Q: What does HSE06 give for Al on Si's site next to C on N's site in β-Si3N4 (P63/m) (charge +1, spin 1/2, on the N site with 3 Si at a mean 1.73 Å, about C1 symmetry, nucleus: N with 2 Si at 1.71 Å and 1 Al at 1.79 Å, 3.07 Å from the atom with the most spin)?
A: The ¹⁴N Fermi contact hyperfine constant is 9.52 MHz, the nitrogen-14 anisotropic hyperfine parameter (A∥ − a)/2 is 2.94 MHz, the ¹⁴N NQCC is -1.62 MHz, the η_EFG is 0.64, the spin density integrated over the atom's Voronoi cell is 0.054 electrons and the site-projected net spin of s character (PAW sphere) is 0.004 electrons.

Task: estimate the r²SCAN on HSE06 geometries result for V_N in hexagonal gallium mononitride (charge +2, spin 1/2, about C3v symmetry, nucleus: N with 4 Ga at 1.90 to 1.97 Å, 1.9 Å from the atom with the most spin, mean of 3 alike) (remark: this charge is never the stable one; in a test radical the isotropic part was over 25% off the all-electron value).
Answer: ¹⁴N Fermi contact hyperfine constant 5.33 MHz and nitrogen-14 anisotropic hyperfine parameter (A∥ − a)/2 1.56 MHz